Simulation summary

formula  symmetry  functional  real relative permittivity (n² − k²) at 633 nm  imaginary part of the relative permittivity at 633 nm
tetragonal Sr₂CuAu₄Al₃  P4̄m2  DFT (r2SCAN)  -15  14
monoclinic ordered Hf₂Se₂.₅S₀.₅  C2/m  DFT (r2SCAN)  8.8  20
tetragonal Pd₆AlSe₂  I4mm  DFT (r2SCAN)  -9.7  24
tetragonal La₂Pt₄In₃Sn  P4̄m2  DFT (r2SCAN)  -5.9  13
orthorhombic LaPtZn₂Ge  Imm2  DFT (r2SCAN)  -2.3  14
NdIr3B2  P6/mmm  DFT (r2SCAN)  8.5  25
Y3Sb2Se  Immm  r2SCAN+rVV10  8.8  6.1
NiAu2Ga2  P21/m  DFT (r2SCAN)  -8.4  22
CuZn3Al12  P4/mmm  DFT (r2SCAN)  -31  39
orthorhombic Pt₂Ag₃Au₃  Immm  DFT (r2SCAN)  -11  13
tetragonal ordered Zr₂.₅Ti₀.₅In₂  P4/mmm  DFT (r2SCAN)  3.7  18
orthorhombic HfPt  Pnma  DFT (r2SCAN)  6.9  17